DFT results

intermetallic AgCuIn₄ [No. 97], (100) surface, 13.7 Å thick
functional: PBE
average nearest-neighbor distance: 2.809 Å
film thickness t from the outermost nuclear positions: 12.51 Å
minimum interatomic distance: 2.744 Å

Fe3Sn, (0001) film, about 8 Å thick, with Si for the outermost Sn
functional: PBEsol
average nearest-neighbor distance: 2.462 Å
thickness between the outermost atoms: 6.144 Å
dNN between a substituted site and the rest of the film: 2.522 Å

fluorite-type CoSi₂, (111) surface, 15.3 Å thick
functional: PBEsol
average nearest-neighbor distance: 2.288 Å
film thickness t from the outermost nuclear positions: 13.59 Å
minimum interatomic distance: 2.267 Å

Pb3CSe [P3m1], sheet, 1 layer
functional: rev-vdW-DF2
average nearest-neighbor distance: 2.660 Å
thickness between the outermost atoms: 7.103 Å
lattice parameter along the a axis: 3.784 Å

ordered Ta₀.₅Nb₀.₅C, thin (101̄0)-oriented layer, thickness ≈ 8 Å, Si substituted for the outermost C
functional: PBEsol
average nearest-neighbor distance: 2.255 Å
thickness between the outermost atoms: 8.399 Å
dNN between a substituted site and the rest of the film: 2.624 Å

NiAl, (110) film, about 12 Å thick, with Sn for the outermost Al
functional: PBEsol
average nearest-neighbor distance: 2.464 Å
thickness between the outermost atoms: 11.05 Å
dNN between a substituted site and the rest of the film: 2.547 Å

orthorhombic MgGeN2 [Pna21], (010) surface, 9.9 Å film
functional: PBEsol
average nearest-neighbor distance: 1.879 Å
film thickness t from the outermost nuclear positions: 8.573 Å
minimum interatomic distance: 1.748 Å

TiTaGe2Si2 [C2], (100) surface, 6.4 Å film
functional: r2SCAN
average nearest-neighbor distance: 2.576 Å
film thickness t from the outermost nuclear positions: 4.527 Å
minimum interatomic distance: 2.513 Å

BeAlB (beryllium aluminum boride) [No. 216], (110) surface, 7.0 Å thick
functional: PBEsol
average nearest-neighbor distance: 2.090 Å
film thickness t from the outermost nuclear positions: 5.375 Å
minimum interatomic distance: 2.042 Å

rutile TiO₂ [No. 136], (100) surface, 4.6 Å thick
functional: PBE
average nearest-neighbor distance: 1.826 Å
film thickness t from the outermost nuclear positions: 4.148 Å
minimum interatomic distance: 1.816 Å

1T-HfS2 [P-3m1], sheet, 3 layers
functional: PBE+D3(BJ)
average nearest-neighbor distance: 2.537 Å
thickness between the outermost atoms: 14.45 Å
average interlayer spacing: 5.771 Å

MoReS2Se2 [Cm], sheet, 2 layers
functional: PBE+D3(BJ)
average nearest-neighbor distance: 2.427 Å
thickness between the outermost atoms: 9.611 Å
average interlayer spacing: 6.182 Å

intermetallic W₂Ag [No. 69], (010) surface, 6.6 Å thick
functional: PBE
average nearest-neighbor distance: 2.676 Å
film thickness t from the outermost nuclear positions: 4.765 Å
minimum interatomic distance: 2.538 Å

orthorhombic NiGe [Pnma], (001) surface, 5.8 Å film
functional: PBE
average nearest-neighbor distance: 2.353 Å
film thickness t from the outermost nuclear positions: 4.578 Å
minimum interatomic distance: 2.334 Å

Mo3WS8, sheet
functional: PBEsol
average nearest-neighbor distance: 2.392 Å
thickness between the outermost atoms: 3.122 Å
lattice parameter along the a axis: 6.284 Å
avg. distance from Mo to its 6 NNs: 2.393 Å
avg. distance from W to its 6 NNs: 2.393 Å

ordered In₀.₁₂₅Ga₀.₈₇₅Se, nanosheet
functional: PBEsol
average nearest-neighbor distance: 2.470 Å
thickness between the outermost atoms: 4.936 Å
lattice parameter along the a axis: 7.565 Å
avg. distance from In to its 4 NNs: 2.597 Å
avg. distance from Ga to its 4 NNs: 2.474 Å

TiSe [Pnma], (100) surface, 9.6 Å film
functional: PBEsol
average nearest-neighbor distance: 2.492 Å
film thickness t from the outermost nuclear positions: 9.833 Å
minimum interatomic distance: 2.454 Å

NbW [P21/m], (001) surface, 5.3 Å film
functional: PBE
average nearest-neighbor distance: 2.554 Å
film thickness t from the outermost nuclear positions: 3.671 Å
minimum interatomic distance: 2.554 Å

SiO₂ [No. 20], (110) surface, 4.4 Å thick
functional: r2SCAN
average nearest-neighbor distance: 1.623 Å
film thickness t from the outermost nuclear positions: 2.234 Å
minimum interatomic distance: 1.604 Å

anti-ThCr2Si2-type Gd₂BiO₂, (101) surface, 11.2 Å thick
functional: PBEsol
average nearest-neighbor distance: 2.414 Å
film thickness t from the outermost nuclear positions: 9.838 Å
minimum interatomic distance: 2.121 Å

β-CsCl, (110) surface, 9.7 Å thick
functional: PBEsol
average nearest-neighbor distance: 3.318 Å
film thickness t from the outermost nuclear positions: 7.140 Å
minimum interatomic distance: 3.312 Å

ordered W₀.₅Mo₀.₅Se₂ [No. 51], nanosheet, layer count 3
functional: PBE+D3(BJ)
average nearest-neighbor distance: 2.530 Å
thickness between the outermost atoms: 16.15 Å
average interlayer spacing: 6.392 Å

fcc Fe [No. 225], (001) surface, 5.2 Å thick
functional: PBE
remark: not the ground state
average nearest-neighbor distance: 2.471 Å
film thickness t from the outermost nuclear positions: 3.881 Å
minimum interatomic distance: 2.471 Å

FeSi-type RuSi, (001) surface, 9.5 Å thick
functional: PBE
average nearest-neighbor distance: 2.416 Å
film thickness t from the outermost nuclear positions: 7.821 Å
minimum interatomic distance: 2.391 Å